Simulation summary

At the LAK on r²SCAN geometries level, an O atom (bonded to 1 Ga and 2 Zn; to 1 Ga and 3 Zn without the defect; 2.73 Å from the defect) at an O vacancy holding one H (charge +1; as H on metal; the missing O was bonded to 1 Ga and 2 Zn; nearest metals Zn at 1.7 Å, Zn at 1.8 Å, Ga at 2.6 Å, Zn at 3.1 Å and Ga at 3.2 Å) in amorphous phase of In-Ga-Zn-O with 1:1:2 cation stoichiometry (remark: such values missed their lab check; a learned potential made the glass) shows a ¹⁷O NMR quadrupolar coupling parameter C_Q of -2.87 MHz. According to CCSD(T)//ωB97X-D3(BJ), the gas-phase dissociative electron attachment e⁻ + AlF3(SMe2) → AlF3⁻ + Me2S (remark: not checked against measurements) has a 0 K thermochemical limit for the reaction of 0.33 eV. According to HSE06, substitutional N on the O site in amorphous In-Ga-O (In:Ga = 3:1) (averaged over sites, Fermi level at EC, chemical potentials from ½N2 and ½O2) (remark: a learned potential made the glass; not checked against measurements, and a related check on crystals missed) has a defect formation energy E^f[X^q] for q = +1 of 5.03 eV and a defect formation energy E^f[X^q] for q = -1 of 4.10 eV. According to transition-state theory on optB88-vdW//r²SCAN+rVV10, tricarbonyl(trimethylenemethane)ruthenium adsorbed on a full inhibitor layer of butyltrihydroxysilane (bound by Si(nBu)(OH)3 → SiC4H11O3* + H*; 2.8 per nm²), less one molecule per cell, on SiOCH model surface of methylated a-SiO2 (2.8 Si-CH3/nm², 1.4 OH/nm²) (1.45 nm² of surface per supercell) (remark: not checked against measurements; one patch of a glass that a learned potential made; the slab may have a lower form; with estimated vibrations) has a kB T² d ln k_des/dT for molecular desorption at 250 °C of 0.88 eV, a lg(k_des/s⁻¹), molecular desorption, T = 150 °C of 7.0, a lg(k_des/s⁻¹), molecular desorption, T = 250 °C of 9.0 and a lg(k_des/s⁻¹), molecular desorption, T = 350 °C of 10.4.